DFT results

LaB6 [Pm-3m, cubic] (+3% uniaxial strain along [001]) was studied in PBE, where its mean density of states in a window of roughly ±0.2 eV centred on EF equals 0.121 states/eV per atom.

In2PdLi [Fm-3m, cubic] was studied in revTPSS, where its mean density of states in a window of roughly ±0.2 eV centred on EF equals 0.250 states/eV per atom and its average vF equals 10.85 10⁵ m/s.

fcc Ca [Fm-3m, cubic] (-4.5% biaxial strain in the (001) plane) was studied in PBEsol, where its mean density of states in a window of roughly ±0.2 eV centred on EF equals 1.251 states/eV per atom, its average vF equals 3.374 10⁵ m/s, its isotropically averaged Drude plasma energy equals 3.738 eV, its basal-plane Drude plasma energy ħω_p equals 3.777 eV, its unscreened plasma frequency along c equals 3.659 eV and its orientationally averaged ρλ figure of merit equals 13.36 10⁻¹⁶ Ω m².

Within PBE, IrO2 [P42/mnm, tetragonal] (+1.2% biaxial strain in the (001) plane) is found to have a mean density of states in a window of roughly ±0.2 eV centred on EF of 0.514 states/eV per atom, an E(ε) − E(0) of 4.354 meV/atom and an average in-plane stress (tensile positive) of 5.099 GPa.